- PdPtGe₂Se₂ [P2₁]: LDA ΔEf -0.5 eV atom⁻¹
- LiAlF4 [P4/mmm]: r²SCAN mass per unit volume 2.00 g/cc, energy relative to competing phases 175 meV/atom, atomisation energy per atom 4.92 eV atom⁻¹